Computed values

Q: What does r2SCAN meta-GGA give for RuAl (Pm-3m, No. 221) (under uniaxial tension along [211], all other stress components relaxed) (remark: run without spin, though a magnetic state lies lower at the highest stress; past the first instability in r2SCAN)?
A: The lowest phonon frequency (over a small supercell's wavevectors without the translations, negative if imaginary, at 15% tensile strain) is -1.54 THz and the lowest phonon frequency (over a small supercell's wavevectors without the translations, negative if imaginary, at 17.5% tensile strain) is -2.85 THz.

Task: estimate the r2SCAN meta-GGA result for SiO2 (P3121, No. 152) (α-quartz, uniaxial compression along [0001], all other stress components relaxed).
Answer: lowest phonon frequency (over a small supercell's wavevectors without the translations, negative if imaginary, at 10% compressive strain) 1.05 THz and lowest phonon frequency (over a small supercell's wavevectors without the translations, negative if imaginary, at 12% compressive strain) -0.49 THz